Calculated properties

α-quartz SiO2 (P3221), C on Si's site next to Mg on Si's site, in its lowest form at each charge
functional: DD-r2SCAN
remark: depends on the cell's size; not checked against measurements
pressure coefficient of the transition level's height above the valence band (0/-1): 110 meV/GPa
pressure coefficient of the transition level's depth below the conduction band (0/-1): 19 meV/GPa